Calculated properties

r2SCAN fit to orders, Monte Carlo predicts that HgCr2Se3S [Imm2] has a Curie temperature by the fit to orders of 180 K. PBE predicts that Sc4SiSb2 [I4/mcm] has a computed band gap of 0.00 eV. PBE predicts that LaNi₂P₂ [I4/mmm] has a net moment of 0.00 μB/atom. r2SCAN+rVV10 gives AuCsO [Pnma] a density of 6.73 g/cm³, an energy above competing phases of 48 meV/atom and a cohesive energy of 3.39 eV/atom. Experimentally, AuCsO (tetragonal, KAgO type, I-4) has a density of 7.21 g/cm³ (X-ray).